Simulation summary

Crystal	Symmetry	System	Method	Remark	Result
intermetallic OsAl	#221	silicon diffusion via vacancies, Si_Os + V_Os start, lowest-energy pair with Si on the Al site, rich limits from the elemental phases or spontaneous vacancy formation, competing phases ignored	PBEsol on r²SCAN geometries	the same calculation in r2SCAN missed its lab check; an upper bound; diffusion in real samples may be far faster	Ea for diffusion, equilibrium cv, Os-rich 3.05 eV; Ea for diffusion, equilibrium cv, Al-rich 2.35 eV
monoclinic ZrO2	P21/c	Nb on Zr's site next to a vacancy of O, charge -2, spin 1/2, on the O site with 4 Zr at a mean 2.21 Å, about C1 symmetry, nucleus: O with 2 Zr at 2.02 to 2.04 Å and 1 Nb at 2.07 Å, 2.07 Å from the atom with the most spin	PBEsol on HSE06 geometries	the sign means little, as η is near 1	CQ(¹⁷O) 0.60 MHz
niobium nitride	#187	solute La atoms, Δμi ≤ 0 and vacancy E_f ≥ 0 as the only bounds on the rich limits, no limits from other compounds	r2SCAN	this method missed its lab check	activation energy for Nb-vacancy-mediated diffusion at equilibrium under Nb-rich conditions, referenced to the most stable site 5.56 eV; activation energy for Nb-vacancy-mediated diffusion at equilibrium under N-rich conditions, referenced to the most stable site 2.90 eV
clean rutile GeO₂(110)	-	ordered monolayer of the carboxylic acid C11H5F17O2 (R-COOH → RCOO* + H*, R = 1H,1H,2H,2H-perfluorodecyl, H* on a surface anion)	r²SCAN+rVV10 on rev-vdW-DF2 geometries	this kind of calculation missed its lab check; sensitive to the slab's thickness	grafting density σ with minimum energy per molecule (σ = 2.24, 2.8 or 3.74) 2.80 molecules/nm²
wurtzite GaN co-doped with Mg (8.33% of cation sites) and Zr (8.33% of cation sites)	-	(0001) film with εxx = εyy = -2% in the film plane, one Ga₄₀Mg₄Zr₄N₄₈ SQS supercell, all dipoles reversed together via the layered hexagonal structure	HSE06 on r²SCAN+rVV10 geometries	not checked against measurements	ΔEsw (switching barrier) 537.8 meV per formula unit
a-InGaZnO (In:Ga:Zn = 1:2:1)	-	O atom (bonded to 2 In and 1 Zn; 3.32 Å from the defect) at an O vacancy holding one H (charge +1; as H on metal; the missing O was bonded to 2 In and 1 Ga; nearest metals Ga at 1.9 Å, In at 2.3 Å, In at 2.3 Å, Zn at 3.0 Å and In at 3.7 Å)	r2SCAN	not checked against measurements; a learned potential made the glass; without the cell's charged background, about 0.2 eV higher per unit of positive charge; with the core hole its sign may differ	O 1s binding energy shift in the initial-state approximation, relative to the O mean in the pristine film -0.39 eV; O 1s BE shift (initial state only, same atom, defective minus pristine) 0.19 eV
H-covered Ge(100)-p(2×1) with all dimers doubly occupied (one H per dimer Ge)	-	C atom (in C2H5Zn; bonded to 2 H, C and Zn) of the adsorbed product of the step Ge-H* + ZnEt2 → Ge-ZnEt* + C2H6, areal coverage of 0.78 per square nanometer	HSE06 ΔSCF on r²SCAN+rVV10 geometries	its lab check passed, but had no case like this; the product may have lower forms	BE(C 1s) relative to E_vac of the surface prior to adsorption (single-line experimental calibration) 288.39 eV
reaction HfH(cyclo[CCHCHCHCH])Cp(NH)Cl* → HfHCp(NH)Cl* + cyclo[CCHCHCHCH]* on Hf/N-terminated HfN(100)	-	-	rev-vdW-DF2	this method missed its lab check; the saddle has no imaginary mode on a rigid slab	activation energy from the adsorbed reactant 1.72 eV